First-principles data

| compound | case | theory | remark | result |
|---|---|---|---|---|
| amorphous SiO2 with 4.1 OH per nm² | etch step (*O)2SiF2 + H2S(g) → (*O)SiF2(SH) + *OH (H2S breaking the Si-O back bond; once the site has reacted with 1 HF), at the Si that starts bonded to F at 1.57, F at 1.58, O at 1.60 and O at 1.61 Å, whose 1.61 Å bond breaks, 1.45 nm² cell | r2SCAN+rVV10 | one patch of a glass that a learned potential made; one site of one small amorphous model; the surface is metastable, as it has a lower form | highest occupied level of the slab (before the step, relative to vacuum) -8.03 eV; lowest unoccupied level of the slab (before the step, relative to vacuum) -1.70 eV; change in the cell's outward dipole (at the transition state, from the surface before the step) -0.20 e Å |
| Si(111):H with one H on every top-layer Si atom, plus 6.9 adsorbed H per nm² | periodic surface cell, 1.15 nm² in area | HSE06//r2SCAN+rVV10 | a rebuilt layer, which a real surface needn't reach; r2SCAN+rVV10 missed its lab check on level shifts | highest occupied level of the slab (relative to vacuum) -5.31 eV; lowest unoccupied level of the slab (relative to vacuum) -3.48 eV |